Relaxed structures from a DFT study of Ni on Ge's site in GeO2 (P42/mnm)

They can include metastable forms and reference structures, such as a clean host or a free molecule. Learned potentials proposed many of the starting structures, and made any amorphous part.

A periodic cell (Ge47NiO96, charge -2, net moment 2 μB), relaxed in HSE06:
144
Lattice="0 8.8233 8.6103 8.8233 0 -8.6103 0 8.8233 -8.6103" pbc="T T T"
O 7.456 7.456 -14.346
O 7.973 5.27 -12.919
O 5.27 7.973 -12.919
O 7.97 9.677 -12.905
Ge 6.621 11.026 -12.914
Ge 8.815 4.412 -11.482
O 7.469 7.47 -11.48
Ge 4.412 8.815 -11.482
O 5.766 10.172 -11.479
O 7.475 11.88 -11.479
O 3.577 9.676 -10.052
O 5.27 12.376 -10.054
O 7.971 14.069 -10.052
O 7.966 5.274 -10.044
Ge 6.617 6.617 -10.047
O 5.274 7.966 -10.044
O 7.97 9.676 -10.045
Ge 6.615 11.032 -10.045
O 7.469 3.064 -8.61
Ge 4.412 4.412 -8.61
Ge 8.814 4.399 -8.61
O 5.767 5.767 -8.61
O 3.064 7.469 -8.61
O 7.473 7.473 -8.61
Ge 4.399 8.814 -8.61
O 5.767 10.172 -8.61
O 7.475 11.88 -8.61
Ge 6.653 2.17 -7.164
O 5.268 3.555 -7.176
O 3.555 5.268 -7.176
O 7.966 5.274 -7.177
Ge 6.617 6.617 -7.173
Ge 2.17 6.653 -7.164
O 5.274 7.966 -7.177
O 3.577 9.676 -7.168
O 7.97 9.676 -7.176
Ge 2.205 11.029 -7.192
Ge 6.615 11.032 -7.176
O 5.27 12.376 -7.167
O 7.971 14.069 -7.168
Ge 6.618 15.441 -7.191
O 7.931 0.892 -7.072
O 0.892 7.932 -7.072
Ge 0 8.823 -5.774
O 5.726 1.375 -5.719
O 3.058 3.058 -5.735
O 7.448 3.097 -5.719
Ge 4.412 4.412 -5.747
Ge 8.815 4.412 -5.739
O 1.375 5.727 -5.719
O 5.765 5.766 -5.735
O 3.097 7.448 -5.719
O 7.469 7.47 -5.74
Ge 4.412 8.815 -5.739
O 1.367 10.19 -5.736
O 5.766 10.172 -5.742
O 3.064 11.888 -5.747
O 7.475 11.88 -5.742
Ge 4.412 13.235 -5.739
O 5.759 14.582 -5.747
Ge 2.205 2.205 -4.294
O 5.263 3.56 -4.301
O 3.56 5.264 -4.301
O 7.973 5.27 -4.302
Ge 2.202 6.621 -4.303
Ge 6.618 6.618 -4.294
O 0.853 7.97 -4.294
O 5.27 7.973 -4.302
O 3.553 9.674 -4.308
O 7.97 9.677 -4.316
Ge 2.205 11.029 -4.316
Ge 6.621 11.026 -4.307
O 0.85 12.377 -4.308
O 5.263 12.383 -4.309
O 3.56 14.087 -4.309
Ge 6.618 15.441 -4.316
O 3.064 3.064 -2.863
Ge 4.412 4.412 -2.871
O 1.348 5.766 -2.868
O 5.759 5.759 -2.864
O 3.057 7.475 -2.868
O 7.456 7.456 -2.874
Ge 0 8.823 -2.878
Ge 4.411 8.831 -2.871
O 1.354 10.177 -2.87
O 5.727 10.199 -2.891
O 3.058 11.881 -2.876
O 7.448 11.92 -2.891
Ge 0.008 13.234 -2.871
Ge 4.412 13.235 -2.864
O 1.375 14.55 -2.891
O 5.765 14.589 -2.876
O 3.097 16.271 -2.891
O 7.931 9.715 -1.539
O 0.892 16.755 -1.539
Ge 2.206 2.206 -1.419
O 0.852 3.577 -1.442
O 3.553 5.271 -1.444
Ge 2.208 6.615 -1.434
Ge 6.618 6.618 -1.419
O 0.853 7.97 -1.434
O 5.246 7.971 -1.442
O 3.55 9.681 -1.434
Ge 2.206 11.029 -1.437
Ge 6.653 10.994 -1.447
O 0.857 12.373 -1.434
O 5.268 12.378 -1.435
O 3.555 14.092 -1.434
Ge 2.17 15.476 -1.447
Ni 0 0 0
O 1.418 1.418 0
O 3.098 3.098 0
Ge 4.412 4.412 0
O 5.725 5.725 0
O 1.348 5.767 0
O 7.406 7.405 0
O 3.057 7.475 0
Ge 0 8.823 0
Ge 4.424 8.832 0
O 1.35 10.173 0
O 5.759 10.178 0
O 3.056 11.88 0
Ge 0.009 13.248 0
O 1.355 14.583 0
O 0.852 3.577 1.442
O 3.553 5.271 1.444
Ge 2.208 6.615 1.434
O 0.853 7.97 1.434
O 5.246 7.971 1.442
O 3.55 9.681 1.434
Ge 2.206 11.029 1.437
O 0.857 12.373 1.434
O 1.348 5.766 2.868
O 3.057 7.475 2.868
Ge 0 8.823 2.879
Ge 4.411 8.831 2.871
O 1.354 10.177 2.87
Ge 0.008 13.234 2.871
Ge 2.202 6.621 4.303
O 0.853 7.97 4.294
O 3.553 9.674 4.308
O 0.85 12.377 4.308
O 1.367 10.19 5.736
Ge 0 8.823 5.774

A periodic cell (Ge47NiO96, charge -1, net moment 1 μB), relaxed in HSE06:
144
Lattice="0 8.8233 8.6103 8.8233 0 -8.6103 0 8.8233 -8.6103" pbc="T T T"
O 7.472 7.472 -14.354
O 7.966 5.269 -12.913
O 5.269 7.966 -12.913
O 7.976 9.682 -12.92
Ge 6.62 11.03 -12.915
Ge 8.818 4.416 -11.466
O 7.476 7.476 -11.491
Ge 4.416 8.818 -11.466
Ge 8.822 8.822 -11.483
O 5.784 10.171 -11.485
O 7.476 11.886 -11.48
O 7.934 5.301 -10.045
Ge 6.617 6.617 -10.045
O 5.301 7.934 -10.045
O 3.619 9.616 -10.045
O 7.975 9.68 -10.045
Ge 6.615 11.029 -10.045
O 5.27 12.381 -10.045
O 7.971 14.087 -10.045
O 7.451 3.063 -8.606
Ge 4.413 4.413 -8.608
Ge 8.818 4.416 -8.625
O 5.759 5.759 -8.6
O 3.063 7.451 -8.606
O 7.476 7.476 -8.6
Ge 4.416 8.819 -8.625
Ge 8.822 8.822 -8.608
O 1.351 10.174 -8.603
O 5.784 10.171 -8.606
O 3.061 11.884 -8.602
O 7.476 11.886 -8.611
O 7.966 0.854 -7.175
Ge 6.615 2.205 -7.176
O 5.259 3.553 -7.171
O 3.553 5.259 -7.171
O 7.966 5.269 -7.177
Ge 2.205 6.615 -7.176
Ge 6.617 6.617 -7.173
O 0.854 7.966 -7.175
O 5.269 7.966 -7.177
O 3.566 9.669 -7.178
O 7.976 9.682 -7.171
Ge 2.206 11.029 -7.205
Ge 6.62 11.03 -7.176
O 5.269 12.381 -7.175
O 7.971 14.087 -7.172
Ge 6.617 15.441 -7.182
O 5.766 1.351 -5.74
O 3.058 3.058 -5.733
O 7.468 3.061 -5.741
Ge 4.408 4.408 -5.736
O 1.351 5.766 -5.74
O 5.763 5.763 -5.737
O 3.061 7.469 -5.741
O 7.472 7.472 -5.737
Ge 0.003 8.827 -5.744
Ge 4.411 8.824 -5.748
O 1.354 10.177 -5.748
O 5.766 10.174 -5.741
O 3.058 11.881 -5.748
O 7.469 11.884 -5.74
Ge 4.408 13.232 -5.744
O 5.763 14.586 -5.744
O 3.566 0.846 -4.302
Ge 2.206 2.206 -4.275
O 0.846 3.566 -4.302
O 5.268 3.558 -4.305
O 3.558 5.269 -4.305
O 7.971 5.264 -4.308
Ge 2.207 6.62 -4.305
Ge 6.617 6.617 -4.299
O 0.859 7.976 -4.31
O 5.264 7.971 -4.308
O 3.558 9.677 -4.309
O 7.966 9.677 -4.306
Ge 2.206 11.029 -4.315
Ge 6.615 11.028 -4.305
O 0.854 12.381 -4.309
O 5.259 12.376 -4.31
O 3.553 14.082 -4.31
Ge 6.617 15.441 -4.308
O 3.061 3.061 -2.878
Ge 4.39 4.39 -2.866
O 1.348 5.784 -2.875
O 5.761 5.761 -2.869
O 3.062 7.476 -2.87
O 7.474 7.474 -2.869
Ge 4.411 8.823 -2.872
O 1.353 10.176 -2.873
O 5.758 10.173 -2.87
O 3.058 11.882 -2.873
O 7.451 11.887 -2.875
Ge 0 13.235 -2.872
Ge 4.413 13.236 -2.872
O 1.349 14.582 -2.87
O 5.759 14.582 -2.881
O 3.063 16.274 -2.875
Ni 2.206 2.206 -1.435
O 0.793 3.619 -1.435
O 3.558 5.27 -1.435
Ge 2.206 6.615 -1.435
Ge 6.617 6.617 -1.435
O 0.857 7.975 -1.435
O 5.264 7.971 -1.435
O 3.556 9.679 -1.435
O 7.964 9.677 -1.435
Ge 2.206 11.029 -1.435
Ge 6.62 11.029 -1.435
O 0.855 12.379 -1.435
O 5.26 12.378 -1.435
O 3.555 14.083 -1.435
Ge 2.206 15.443 -1.435
O 0.854 16.788 -1.435
Ge 0.022 0.022 -0.004
Ge 4.39 4.39 -0.004
O 1.348 5.784 0.005
O 5.761 5.761 -0.001
O 3.062 7.476 0
O 7.474 7.474 -0.001
Ge 4.411 8.823 0.002
O 1.353 10.176 0.003
O 5.758 10.173 0
O 3.058 11.882 0.003
Ge 0 13.235 0.002
O 1.349 14.582 0
O 0.846 3.566 1.432
O 3.558 5.269 1.436
Ge 2.207 6.62 1.435
O 0.859 7.976 1.44
O 5.264 7.971 1.438
O 3.558 9.677 1.439
Ge 2.206 11.029 1.445
O 0.854 12.381 1.439
Ge 0.001 4.411 2.862
O 1.351 5.766 2.87
O 3.061 7.469 2.871
Ge 0.003 8.827 2.874
Ge 4.411 8.824 2.878
O 1.354 10.177 2.878
Ge 0.001 13.234 2.878
Ge 2.205 6.615 4.306
O 0.853 7.966 4.305
Ge 0.022 8.845 5.744
O 1.35 10.174 5.732

A periodic cell (Ge47NiO96), relaxed in HSE06:
144
Lattice="0 8.8233 8.6103 8.8233 0 -8.6103 0 8.8233 -8.6103" pbc="T T T"
O 7.473 7.468 -14.349
Ge 6.616 6.617 -12.915
O 5.265 7.969 -12.916
O 7.97 9.677 -12.916
Ge 8.82 4.408 -11.473
O 7.471 7.471 -11.481
Ge 4.413 8.825 -11.48
O 5.764 10.176 -11.482
O 7.471 11.882 -11.482
Ge 8.822 13.234 -11.48
O 7.972 5.269 -10.045
Ge 6.617 6.616 -10.045
O 5.266 7.97 -10.045
O 3.558 9.678 -10.045
O 7.969 9.678 -10.045
Ge 6.617 11.029 -10.045
O 5.266 12.38 -10.045
O 7.969 14.089 -10.045
Ge 8.809 0.014 -8.607
O 7.462 3.051 -8.62
Ge 4.426 4.397 -8.607
Ge 8.82 4.408 -8.617
O 5.765 5.762 -8.61
O 3.058 7.47 -8.615
O 7.471 7.471 -8.61
Ge 4.413 8.825 -8.611
O 5.764 10.176 -8.609
O 7.471 11.882 -8.609
Ge 8.822 13.234 -8.611
O 7.97 0.854 -7.17
Ge 6.618 2.206 -7.188
O 5.265 3.558 -7.17
O 3.559 5.265 -7.178
O 7.964 5.258 -7.179
Ge 2.206 6.617 -7.175
Ge 6.616 6.617 -7.176
O 0.853 7.97 -7.178
O 5.265 7.969 -7.175
O 3.558 9.676 -7.175
O 7.97 9.677 -7.175
Ge 2.206 11.028 -7.176
Ge 6.617 11.029 -7.171
O 5.265 12.382 -7.175
O 7.97 14.089 -7.175
Ge 6.619 15.441 -7.176
O 5.764 1.353 -5.744
O 3.057 3.061 -5.739
O 7.471 3.059 -5.744
Ge 4.409 4.414 -5.739
Ge 8.821 4.41 -5.742
O 1.351 5.763 -5.739
O 5.762 5.767 -5.739
O 3.06 7.472 -5.739
O 7.473 7.468 -5.742
Ge 0.003 8.82 -5.739
Ge 4.414 8.825 -5.739
O 1.355 10.174 -5.739
O 5.764 10.176 -5.736
O 3.057 11.885 -5.742
O 7.47 11.882 -5.736
Ge 4.409 13.238 -5.741
Ge 8.821 13.233 -5.738
O 5.762 14.59 -5.742
O 3.558 0.853 -4.305
Ge 2.206 2.205 -4.305
Ge 6.617 2.206 -4.309
O 5.265 3.558 -4.306
O 3.557 5.266 -4.304
O 7.97 5.266 -4.305
Ge 2.206 6.617 -4.303
Ge 6.619 6.618 -4.305
O 0.854 7.969 -4.304
O 5.271 7.977 -4.301
O 3.565 9.682 -4.301
O 7.97 9.677 -4.311
Ge 2.206 11.03 -4.305
Ge 6.618 11.029 -4.293
O 0.854 12.382 -4.305
O 5.265 12.381 -4.311
O 3.559 14.088 -4.303
O 7.964 14.081 -4.301
O 3.059 3.059 -2.87
Ge 4.412 4.411 -2.87
O 1.351 5.763 -2.87
O 5.764 5.764 -2.87
O 3.06 7.472 -2.87
O 7.47 7.473 -2.87
Ge 0 8.824 -2.87
Ge 4.415 8.827 -2.863
Ge 8.809 8.837 -2.873
O 1.352 10.176 -2.87
O 5.773 10.184 -2.861
O 3.061 11.881 -2.87
O 7.462 11.874 -2.861
Ge 4.426 13.221 -2.873
O 1.353 14.588 -2.866
O 5.765 14.586 -2.87
O 3.058 16.293 -2.866
Ge 2.204 2.206 -1.435
O 0.857 3.56 -1.435
O 3.558 5.265 -1.435
Ge 2.206 6.617 -1.435
Ge 6.617 6.619 -1.435
O 0.853 7.97 -1.435
O 5.263 7.966 -1.435
O 3.554 9.675 -1.435
O 7.945 9.702 -1.435
Ge 2.207 11.029 -1.435
Ni 6.617 11.029 -1.435
O 0.854 12.381 -1.435
O 5.29 12.356 -1.435
O 3.577 14.069 -1.435
Ge 2.206 15.441 -1.435
O 0.834 16.812 -1.435
O 1.351 1.354 0
O 3.06 3.059 0
Ge 4.412 4.411 0
O 1.351 5.763 0
O 5.764 5.764 0
O 3.06 7.472 0
O 7.47 7.473 0
Ge 0 8.824 0
Ge 4.415 8.827 -0.007
O 1.352 10.176 0
O 5.773 10.184 -0.01
O 3.061 11.881 0
O 1.353 14.588 -0.004
O 0.846 3.553 1.431
O 3.557 5.266 1.434
Ge 2.206 6.617 1.433
O 0.854 7.969 1.434
O 5.271 7.977 1.431
O 3.565 9.682 1.431
Ge 2.206 11.03 1.435
O 0.854 12.382 1.435
O 1.351 5.763 2.869
O 3.06 7.472 2.869
Ge 0.003 8.821 2.869
Ge 4.414 8.825 2.868
O 1.355 10.174 2.869
Ge 2.206 6.617 4.305
O 0.853 7.97 4.307
O 0.846 12.376 4.309
O 1.351 10.177 5.74

A periodic cell (Ge47NiO96), relaxed in HSE06:
144
Lattice="0 8.8233 8.6103 8.8233 0 -8.6103 0 8.8233 -8.6103" pbc="T T T"
O 7.472 7.472 -14.353
O 7.97 5.264 -12.914
Ge 6.618 6.617 -12.917
O 5.265 7.97 -12.914
O 7.969 9.676 -12.917
O 7.47 7.47 -11.477
Ge 4.398 8.837 -11.485
O 5.762 10.177 -11.482
O 7.471 11.882 -11.482
O 7.989 5.246 -10.047
Ge 6.618 6.617 -10.047
O 5.246 7.989 -10.047
O 3.533 9.702 -10.047
O 7.97 9.677 -10.047
Ge 6.616 11.029 -10.047
O 5.269 12.383 -10.047
O 7.97 14.088 -10.047
O 7.473 3.058 -8.612
O 5.765 5.765 -8.616
O 3.058 7.472 -8.612
O 7.47 7.47 -8.616
Ge 4.398 8.837 -8.608
O 5.762 10.177 -8.612
O 7.471 11.882 -8.611
O 7.977 0.859 -7.181
Ge 6.618 2.207 -7.177
O 5.266 3.559 -7.176
O 3.559 5.265 -7.176
O 7.97 5.264 -7.179
Ge 2.207 6.617 -7.177
Ge 6.618 6.617 -7.177
O 0.859 7.977 -7.181
O 5.265 7.97 -7.179
O 3.558 9.677 -7.171
O 7.969 9.676 -7.176
Ge 2.206 11.029 -7.189
Ge 6.617 11.028 -7.177
O 5.258 12.376 -7.18
O 7.969 14.089 -7.178
Ge 6.618 15.441 -7.178
O 5.767 1.35 -5.743
O 3.059 3.059 -5.738
O 7.468 3.061 -5.74
Ge 4.41 4.409 -5.74
Ge 8.821 4.414 -5.741
O 1.351 5.766 -5.743
O 5.763 5.763 -5.74
O 3.061 7.468 -5.74
O 7.472 7.472 -5.74
Ge 0.002 8.825 -5.743
Ge 4.415 8.82 -5.74
O 1.353 10.176 -5.745
O 5.767 10.174 -5.74
O 3.059 11.882 -5.745
O 7.468 11.884 -5.743
Ge 4.41 13.233 -5.743
Ge 8.821 13.237 -5.742
O 5.763 14.586 -5.743
Ge 2.206 2.206 -4.294
Ge 6.617 2.204 -4.306
O 5.258 3.553 -4.302
O 3.553 5.258 -4.302
O 7.969 5.266 -4.305
Ge 2.205 6.617 -4.306
Ge 6.618 6.617 -4.304
O 0.853 7.969 -4.307
O 5.266 7.969 -4.305
O 3.559 9.676 -4.307
O 7.977 9.682 -4.302
Ge 2.206 11.029 -4.311
Ge 6.618 11.03 -4.306
O 0.853 12.381 -4.307
O 5.266 12.382 -4.307
O 3.559 14.089 -4.307
O 3.051 3.05 -2.862
Ge 0.014 4.397 -2.874
Ge 4.408 4.408 -2.864
O 1.354 5.762 -2.871
O 5.763 5.763 -2.871
O 3.059 7.471 -2.872
O 7.472 7.472 -2.871
Ge 0.002 8.824 -2.871
Ge 4.411 8.824 -2.871
O 1.353 10.176 -2.873
O 5.764 10.176 -2.872
O 3.059 11.882 -2.873
O 7.473 11.881 -2.871
Ge 0.001 13.234 -2.871
Ge 4.41 13.233 -2.871
O 1.353 14.587 -2.872
O 5.765 14.588 -2.867
O 3.058 16.296 -2.871
Ni 2.206 2.206 -1.436
O 0.879 3.533 -1.436
O 3.56 5.269 -1.436
Ge 2.206 6.616 -1.436
Ge 6.618 6.617 -1.436
O 0.854 7.969 -1.436
O 5.265 7.97 -1.436
O 3.557 9.678 -1.436
O 7.966 9.674 -1.436
Ge 2.206 11.029 -1.436
Ge 6.619 11.029 -1.436
O 0.855 12.38 -1.436
O 5.265 12.38 -1.436
O 3.558 14.088 -1.436
Ge 2.206 15.442 -1.436
O 0.852 16.789 -1.436
Ge 0.004 0.003 -0.008
O 1.361 1.361 -0.011
O 3.051 3.05 -0.011
Ge 0.014 4.397 0.002
Ge 4.408 4.408 -0.008
O 1.354 5.762 -0.001
O 5.763 5.763 -0.001
O 3.059 7.471 -0.001
O 7.472 7.472 -0.001
Ge 0.002 8.825 -0.001
Ge 4.411 8.824 -0.001
O 1.353 10.176 0
O 5.764 10.176 -0.001
O 3.059 11.882 0
Ge 0.001 13.234 -0.001
Ge 4.41 13.233 -0.001
O 1.353 14.587 -0.001
O 0.854 3.558 1.439
O 3.553 5.258 1.43
Ge 2.205 6.617 1.433
O 0.853 7.969 1.434
O 5.266 7.969 1.433
O 3.559 9.676 1.435
Ge 2.206 11.029 1.438
O 0.853 12.381 1.435
O 1.351 5.766 2.87
O 3.061 7.468 2.867
Ge 0.002 8.825 2.871
Ge 4.415 8.82 2.868
O 1.353 10.176 2.873
Ge 2.207 6.617 4.304
O 0.859 7.976 4.308
O 3.558 9.677 4.298
O 0.854 12.381 4.298
Ge 0.004 8.827 5.746
O 1.361 10.184 5.749

A periodic cell (Ge47NiO96, charge -1, net moment 1 μB), relaxed in HSE06:
144
Lattice="0 8.8233 8.6103 8.8233 0 -8.6103 0 8.8233 -8.6103" pbc="T T T"
O 7.463 7.463 -14.354
O 7.971 9.675 -12.924
Ge 8.822 4.414 -11.481
O 7.471 7.471 -11.485
Ge 4.414 8.822 -11.481
O 5.77 10.17 -11.486
O 7.476 11.876 -11.486
O 3.578 9.681 -10.051
O 5.27 12.376 -10.057
O 7.966 14.069 -10.051
O 7.967 5.271 -10.046
Ge 6.618 6.617 -10.048
O 5.271 7.966 -10.046
O 7.97 9.676 -10.05
Ge 6.616 11.03 -10.049
O 7.471 3.064 -8.611
Ge 4.412 4.411 -8.611
O 5.766 5.765 -8.611
O 3.065 7.471 -8.611
O 7.473 7.473 -8.611
Ge 4.409 8.823 -8.611
O 5.769 10.172 -8.611
O 7.474 11.877 -8.611
O 7.968 0.855 -7.169
Ge 6.64 2.184 -7.18
O 5.269 3.555 -7.177
O 3.555 5.268 -7.177
O 7.967 5.271 -7.177
Ge 2.184 6.639 -7.18
Ge 6.618 6.617 -7.175
O 0.855 7.968 -7.169
O 5.271 7.966 -7.177
O 3.578 9.681 -7.172
O 7.971 9.676 -7.173
Ge 2.211 11.034 -7.191
Ge 6.616 11.03 -7.174
O 5.27 12.376 -7.166
O 7.966 14.069 -7.172
Ge 6.613 15.436 -7.191
Ge 0 8.823 -5.771
O 5.761 1.352 -5.741
O 3.058 3.058 -5.738
O 7.471 3.063 -5.741
Ge 4.412 4.411 -5.748
Ge 8.822 4.414 -5.742
O 1.352 5.76 -5.741
O 5.765 5.765 -5.738
O 3.063 7.471 -5.741
O 7.471 7.471 -5.738
Ge 4.414 8.822 -5.742
O 1.36 10.183 -5.744
O 5.77 10.17 -5.737
O 3.063 11.886 -5.744
O 7.476 11.876 -5.737
Ge 4.412 13.235 -5.739
O 5.761 14.584 -5.744
O 3.56 0.855 -4.306
Ge 2.205 2.205 -4.298
Ge 6.621 2.202 -4.31
O 0.855 3.56 -4.306
O 5.266 3.557 -4.31
O 3.557 5.266 -4.31
O 7.968 5.263 -4.306
Ge 2.203 6.621 -4.31
Ge 6.619 6.618 -4.298
O 0.852 7.971 -4.314
O 5.263 7.968 -4.306
O 3.56 9.678 -4.307
O 7.971 9.675 -4.299
Ge 2.205 11.028 -4.314
Ge 6.621 11.026 -4.302
O 0.855 12.383 -4.307
O 5.266 12.38 -4.303
O 3.557 14.089 -4.303
O 7.968 14.086 -4.307
Ge 6.619 15.441 -4.314
O 5.263 16.791 -4.307
O 3.063 3.063 -2.869
Ge 4.412 4.411 -2.874
O 1.347 5.77 -2.876
O 5.761 5.76 -2.869
O 3.053 7.476 -2.876
O 7.463 7.463 -2.869
Ge 0 8.823 -2.881
Ge 4.409 8.824 -2.871
O 1.352 10.175 -2.875
O 5.761 10.175 -2.872
O 3.058 11.881 -2.874
O 7.471 11.886 -2.872
Ge 0.001 13.232 -2.871
Ge 4.412 13.235 -2.865
O 1.352 14.584 -2.872
O 5.765 14.588 -2.874
O 3.063 16.294 -2.872
Ge 2.211 2.21 -1.421
O 0.858 3.577 -1.441
O 3.553 5.27 -1.446
Ge 2.207 6.616 -1.438
Ge 6.613 6.613 -1.421
O 0.853 7.97 -1.439
O 5.246 7.965 -1.441
O 3.553 9.68 -1.436
O 7.968 9.678 -1.444
Ge 2.206 11.029 -1.438
Ge 6.639 11.007 -1.432
O 0.857 12.376 -1.436
O 5.269 12.378 -1.435
O 3.555 14.092 -1.435
Ge 2.184 15.462 -1.432
O 0.855 16.791 -1.444
Ni 0 0 -0.001
O 1.413 1.413 -0.001
O 3.095 3.094 -0.001
Ge 0 4.409 -0.001
Ge 4.412 4.411 -0.001
O 5.729 5.728 -0.001
O 1.349 5.769 -0.001
O 7.41 7.41 -0.001
O 3.054 7.474 -0.001
Ge 0 8.823 -0.001
Ge 4.414 8.823 -0.001
O 1.351 10.174 -0.001
O 5.759 10.175 -0.001
O 3.058 11.881 -0.001
Ge 0 13.237 -0.001
O 1.352 14.582 -0.001
O 0.858 3.577 1.439
O 3.553 5.27 1.444
Ge 2.207 6.616 1.436
O 0.853 7.97 1.437
O 5.246 7.965 1.439
O 3.553 9.68 1.434
Ge 2.206 11.029 1.436
O 0.857 12.376 1.434
O 1.347 5.77 2.873
O 3.053 7.476 2.873
Ge 0 8.823 2.879
Ge 4.409 8.824 2.869
O 1.352 10.175 2.872
Ge 0.001 13.232 2.869
Ge 2.203 6.621 4.308
O 0.852 7.971 4.312
O 1.36 10.183 5.742
Ge 0 8.823 5.769
